Simulation summary

r²SCAN-D4//ωB97X-D3(BJ) predicts that gaseous VBr4 (name: vanadium tetrabromide) (remark: not checked against measurements; the double hybrid and the other functionals disagree) has a vertical ionization potential of 8.35 eV and an adiabatic IP of 8.34 eV.